Simulation summary

- V monomer on Zn(0001): PBEsol (remark: the same calculation in r2SCAN+rVV10 missed its lab check on barriers) surface migration energy by the hopping mechanism, easiest direction 0.256 eV
- (111) face of bare iridium, ordered monolayer of the alkyne C10H18 (R-C≡CH → RCC* + ½ H2, R = octyl), packing density 5.24 molecules/nm², 1 per supercell: optB88-vdW on rev-vdW-DF2 geometries (remark: this kind of calculation missed its lab check; such changes were mostly too negative; noisy by about 0.05 eV) ΔΦ -2.55 eV
- amorphous oxide of In and Zn in the atomic ratio 1:3, O atom (bonded to 1 In and 3 Zn; 3.91 Å from the defect) at interstitial H (charge -1; as H on metal; nearest metals Zn at 1.5 Å, Zn at 1.8 Å, Zn at 2.1 Å, Zn at 2.7 Å and Zn at 3.1 Å): HSE06 on r2SCAN geometries (remark: such values missed their lab check; a learned potential made the glass; usually not the lowest form at this charge) ¹⁷O quadrupolar coupling constant C_Q 3.53 MHz
- (0001) surface of β-Si3N4 bearing 6.0 NH2 and 6.0 NH per square nanometer, band of the scissor of NH2 bonded to Si (3 modes per cell) at the reacting site after the step N-H* + HfBr4 → N-HfBr3* + HBr, simulation cell of 1.5 nm²: r2SCAN+rVV10 (remark: not checked against measurements; the product may have lower forms) infrared intensity per cell for polarization perpendicular to the surface 57 km/mol
- a-GeSe, reaction Ge-Ge + NH3 → Ge-NH2 + H-Ge of one molecule with one Ge-Ge bond, at one 2.5 Å bond picked for a low transition state, with the attacked Ge bonded to 4 Ge, and the leaving Ge to 3 Se and 1 Ge at angles of 92°, 93° and 148° to the bond: r2SCAN+rVV10 (remark: a learned potential made the glass; a higher saddle may lie on the way) calculated zone-center band gap of the transition-state supercell 0.93 eV
- reaction Mo(CH2CHCHCH2)3* + O* → Mo(CH2CHCHCH2)2(CH2CHCCH2)* + OH* on Mo(110) precovered with 9.1 O per nm², A = 1.75 nm²: harmonic transition-state theory on optB88-vdW//rev-vdW-DF2 (remark: the same calculation in rev-vdW-DF2 missed its lab check on clean surfaces' barriers; may be too fast, as any rise to the separated fragments isn't counted) base-10 logarithm of the per-site forward rate constant in s⁻¹ at 200 °C and unit coverages 1.5, base-10 logarithm of the per-site forward rate constant in s⁻¹ at 300 °C and unit coverages 3.9, base-10 logarithm of the per-site forward rate constant in s⁻¹ at 400 °C and unit coverages 5.6
- Nb4N3 in I4/mmm, gallium atom occupying a niobium lattice site, most stable of the symmetry-inequivalent sites, chemical-potential limits from the pure elements or the onset of spontaneous vacancies, other compounds neglected: r2SCAN (remark: not checked against measurements) dissolution energy of Ga from bulk Ga (Nb-rich) 2.59 eV, dissolution energy of Ga from bulk Ga (N-rich) 0.96 eV
- SiO2 on polar-face GaN, Ga atom (bonded to 2 N at 1.87 to 1.91 Å, 1 O at 1.93 Å and 1 F at 2.08 Å; bonded to the added F; 0.7 Å into the GaN from the interface at the Ga face (0001) of GaN) at an N vacancy with added F (charge +2; 1.4 Å into the GaN from the interface at the Ga face (0001) of GaN) in a stack: HSE06 (remark: one small model of the interface) IAO partial charge on Ga in the ground state 1.09 e
- rupture of the Al–O bond of Al(OH)2(H2O)-OAl(OH)2(H2O) (a molecular model of Al2O3) on attack by acetic acid in water, with 3 extra explicit water molecules and 1 M etchant, route where the new group first attaches to the metal: r2SCAN-D4/SMD//B3LYP-D4 (remark: this method missed its lab check; includes the metal's uptake of water; the metal may hold too few waters; forms with a further bridge, which can be much lower, were left out) ΔG(separated reactants → reactant complex) at 25 °C -34.7 kJ/mol, Gibbs free energy of the first transition state (Al-O bond formation) relative to the separated reactants at 25 °C -11.9 kJ/mol, Gibbs free energy of the intermediate (bond intact, new non-water ligand on the metal) relative to the separated reactants at 25 °C -51.8 kJ/mol, Gibbs free energy of TS2 (Al–O bond cleavage) relative to the separated reactants at 25 °C 1.6 kJ/mol, G(product complex) − G(separated reactants) at 25 °C -36.5 kJ/mol
- WS2, S primary knock-on atom (PKA), 2H, atom with 3 W neighbours, 150-atom supercell, 0 K, lattice constants from r2SCAN+rVV10, PKA direction ≈3° from [0001], 47° from the direction to a bonded neighbour, path passing 0.2 Å from the S atom 3.1 Å along it, one MD run with a 35.7 eV PKA: r2SCAN molecular dynamics (remark: may be off, as a trajectory didn't conserve energy well) PKA displacement magnitude Δr(t = 3.88 fs) 0.56 Å, PKA displacement magnitude Δr(t = 5.51 fs) 0.78 Å, PKA displacement magnitude Δr(t = 8.17 fs) 1.11 Å, PKA displacement magnitude Δr(t = 12.33 fs) 1.55 Å, PKA displacement magnitude Δr(t = 18.34 fs) 1.96 Å, PKA displacement magnitude Δr(t = 26.39 fs) 2.21 Å
- monoclinic Ga2O3, complex of a calcium atom occupying a gallium lattice site and a nitrogen atom occupying an oxygen lattice site, charge +3, spin 1/2, on the O site with 3 Ga at a mean 1.91 Å and the Ga site with 6 O at a mean 2.00 Å, about C1 symmetry, nucleus: Ga with 4 O at 1.77 to 2.02 Å, 2.6 Å from the atom with the most spin: r2SCAN on HSE06 geometries (remark: the isotropic part lacks core polarization; in a test radical the isotropic part was over 25% off the all-electron value) isotropic hyperfine parameter a(⁶⁹Ga) 73.6 MHz, ⁶⁹Ga anisotropic hyperfine parameter b (A∥ = a + 2b) 6.23 MHz
- otherwise clean InN(11-20) surface, reaction NH3(g) + Cl* → NH2* + HCl(g) (exchange with a surface group; the molecule's H atom bonds to the surface group's Cl atom, and the rest of the molecule stays on the surface) at a surface In atom, H on an adjacent N, 1.40 nm² surface cell: ωB97M-V//r2SCAN+rVV10 (remark: not checked against measurements; the reference surface relaxed to a lower form; the surface rearranged as it relaxed) adsorption energy of the reactant before it reacts (negative values mean binding) -1.78 eV, ΔE_rxn from the separated reactants to the separated products 1.37 eV
- h-BN in P63/mmc, C on B's site, net spin 0 μB at charge +1 and 1 μB at charge 0: r2SCAN (remark: this method missed its lab check) (0/+1) thermodynamic transition level above the valence band edge 3.06 eV, (0/+1) thermodynamic transition level below the conduction band edge 1.72 eV
- OH-terminated m-HfO2(-111) (terminal OH: 2.3 nm⁻², bridging OH: 2.3 nm⁻²), Cl atom (bonded to P, and to Hf of the surface; one of 2 alike) of intact adsorbed PCl3, adsorbed at an areal density of 0.76/nm²: r2SCAN ΔSCF on r2SCAN+rVV10 geometries (remark: not checked against measurements; at best metastable, as a reacted form is lower) Cl 2p3/2 core-electron binding energy shift (ΔCEBE) relative to Cl bound to P in an isolated PCl3 molecule -0.86 eV, ΔBE_initial(Cl 2p3/2) vs. Cl bonded to P in PCl3(g) 0.55 eV, core-hole screening part of the Cl 2p3/2 CLS relative to Cl bonded to P in an isolated PCl3 molecule -1.41 eV
- B_ad on the (100) face of Cu, 1.7 B atoms per nm², energetically preferred site: r2SCAN+rVV10 on rescaled rev-vdW-DF2 geometries (remark: the same calculation in rev-vdW-DF2 missed its lab check on pure metals) E_ads(B) vs. BH3(g) − 3/2 H2(g) (exothermic if < 0) -0.15 eV
- amorphous In-Ga-Zn oxide (In:Ga:Zn = 3:1:1), O atom (of a hydroxyl; neighbours Zn at 1.94 Å (which has 4 O), In at 2.29 Å (5 O), In at 2.33 Å (6 O); H at 0.969 Å; 0.97 Å from the defect) at interstitial H (charge +1; as a hydroxyl; nearest metals Zn at 2.3 Å, Zn at 2.5 Å, In at 2.6 Å, In at 2.8 Å and In at 2.8 Å): LAK with a full core hole on r2SCAN geometries (remark: such values missed their lab check; a learned potential made the glass; includes a lasting rearrangement of the glass) chemical shift of the O K absorption edge onset vs. the same atom with the defect absent 1.31 eV, ΔE_centroid (O K-edge XAS, relative to the same atom without the defect) 1.08 eV